First-principles data

When thallium on a lattice site in diamond cubic elemental silicon (net charge -1 e) is calculated with r²SCAN (remark: such values missed their lab check; one k-point can split like atoms by about 0.3 eV; the frozen core may make Si's shifts 10 to 20% too large), the average change in silicon 2p binding energy from its perfect-crystal value for 4 atoms 2.5 Å from the defect center (initial-state approximation) is -0.68 eV and the average change in silicon 2p binding energy from its perfect-crystal value for 12 atoms 3.9 Å from the defect center (initial-state approximation) is -0.33 eV.